{"compound": "Hf10Ga3Sb3", "space_group": "Fmm2", "system": "(100) surface", "method": "r²SCAN", "surface energy [J m-2]": 1.71}